* Sb diffusion in fcc Rh (bulk): RPBE (remark: the same calculation in r2SCAN missed its lab check) activation energy including any defect formation 3.11 eV
* intergranular diffusion of Al along the Σ5 (001) twist grain boundary of fcc Ir: PBEsol (remark: the same calculation in r2SCAN missed its lab check) activation energy including any defect formation (along [310]) 2.47 eV, activation energy including any defect formation (along [-130]) 2.48 eV, activation energy in the easiest direction minus the bulk's -1.98 eV, activation energy in the easiest direction minus the bulk's, plus the segregation energy -2.23 eV
* C diffusion along the Σ7 (21-30)[0001] symmetric tilt grain boundary in hcp Ru: r²SCAN (remark: this method missed its lab check) activation energy including any defect formation (along [0001]) 0.72 eV, activation energy including any defect formation (along [4-510]) 1.79 eV, activation energy in the easiest direction minus the bulk's -0.74 eV, activation energy in the easiest direction minus the bulk's, plus the segregation energy -2.03 eV